Computed values

α-cristobalite SiO₂(101) with 4.9 single Si-OH groups per nm², reaction O-Co(C5H5)* + H2S → O-Co(SH)* + CpH (co-reactant's ligand exchange; following O-H* + CoCp2 → O-Co(C5H5)* + CpH; the grafted Co is bonded to one O and one OH of the surface), surface cell area 1.63 nm²
functional: ωB97M-V//r²SCAN+rVV10
remark: r2SCAN+rVV10 missed its lab check on barriers; a higher saddle may lie on the way; a spin crossing wasn't calculated; its electronic state is in doubt; the reference surface isn't in its lowest form
TS energy vs. separated reactants: 0.39 eV